Computed values

r2SCAN+rVV10 gives a free-standing (101) film of 6 cation layers cut from polar orthorhombic (Pca21) ZrO2 (polar axis c, with 3 H2O taken up on each face and 1 × (H⁺ taken off on the positive face and H⁺ added on the negative face) per 37 Å² cell) (remark: not checked against measurements) a surface stress σs parallel to the 5.06 Å side of the cell (+ tensile, − compressive) of 0.71 N/m and a transverse surface stress (90° to the 5.06 Å cell axis, tensile > 0) of 1.00 N/m.